amorphous HfO2 with 6.7 OH per nm², reaction Hf(NMe2)4 → HfC8H24N4(H)* (in which the surface's O-H bond parts, with what it took from the surface in brackets; Hf(NMe2)4 = tetrakis(dimethylamido)hafnium) at a full inhibitor layer of aniline (bound by aniline + OH* → C6H6N* + H2O; 4.2 per nm²), 1.19 nm² cell | rev-vdW-DF2//r²SCAN+rVV10 (remark: not checked against measurements; a product has no bond to the surface, and might desorb; one patch of a glass that a learned potential made) | ΔE_rxn (separated reactants → adsorbed products): -0.40 eV
decomposition of adsorbed SiH3N(C(CH3)(NCH3))(CH3) to adsorbed N,N'-dimethylacetamidinate and adsorbed SiH3 over Si-terminated NiSi2(111), Me-amd: N,N'-dimethylacetamidinate | rev-vdW-DF2 (remark: not checked against measurements) | energy of reaction with all species adsorbed separately: -0.78 eV
reaction Rh(hfac)(CO)2* + O* → Rh(hfac)(CO)* + CO2* on Rh(211), hfac: hexafluoroacetylacetonate | r²SCAN+rVV10//rev-vdW-DF2 (remark: this method puts whole depositions too far uphill; the slab's lower magnetic state isn't used) | energy of reaction with all species adsorbed separately: 0.00 eV
bond scission in MoCl4* yielding MoCl3* + Cl* on hexagonal MoSi2(10-11) terminated by Si atoms | RPBE//rev-vdW-DF2 (remark: this method puts whole depositions too far uphill; the surface itself rearranges) | energy of reaction with all species adsorbed separately: -0.85 eV
the reaction CHC(O)CHCC(C)CC* → CCC(C)CCHC(C)O* + H* on Ru(10-11) | rev-vdW-DF2 (remark: not checked against measurements) | energy of reaction with all species adsorbed separately: -0.19 eV
the reaction Mo(CH3C(CH2)(CH3)N)* → Mo* + CH3C(CH2)(CH3)N* on Mo(111) | optB88-vdW//rev-vdW-DF2 (remark: this method puts whole depositions too far uphill) | energy of reaction with all species adsorbed separately: 0.18 eV
amorphous Si3N4 network, reaction Si-N + H2 → Si-H + H-N of one molecule with one Si-N bond, lowest value found among bonds of this type | PBE0-D3(BJ) on r²SCAN+rVV10 geometries (remark: the same calculation in r2SCAN+rVV10 missed its lab check on reaction energies; a learned potential made the glass; the attacked bond doesn't fully break) | reaction energy ΔE referenced to the isolated molecule and the bare glass, negative if favorable: -0.55 eV
amorphous SiO2 with 4.1 OH per nm², reaction iPrOH → OiPr* + H* (by O-H scission, opening one of the surface's Si-O bonds; iPrOH = isopropanol), 1.45 nm² cell | ωB97M-V//r²SCAN+rVV10 with a CCSD(T) cluster correction (remark: not checked against measurements; one patch of a glass that a learned potential made; the slab has a lower form) | ΔE_rxn (separated reactants → adsorbed products): -0.83 eV
dissociation of adsorbed SiF3 into adsorbed SiF2 and F on Ir(211) | rev-vdW-DF2 (remark: not checked against measurements) | energy of reaction with all species adsorbed separately: 0.42 eV
cyclo[CCHCHCHCHCH]* -> cyclo[CCCHCHCHCH]* + H* on Al-terminated RuAl(100) | r²SCAN+rVV10//rev-vdW-DF2 (remark: not checked against measurements) | energy of reaction with all species adsorbed separately: 0.57 eV
clean TiN(100), reaction AlMe3 → C3H8Al* + H* (by C-H scission, on the surface's metal atoms; AlMe3 = trimethylaluminium), cell footprint 1.16 nm² | optB88-vdW//r²SCAN+rVV10 (remark: not checked against measurements) | ΔE_rxn (separated reactants → adsorbed products): -0.69 eV
Nb(110) with its terrace covered by 0.8 Cl per nm², etch step *NbCl + *Cl → NbCl2(g) (the Nb is an adatom, and takes Cl from the terrace), simulation cell with a 1.23 nm² cross-section parallel to the surface | RPBE//r²SCAN+rVV10 (remark: not checked against measurements; its electronic state is in doubt; the open-shell product is less sure) | reaction energy to the separated products: 3.95 eV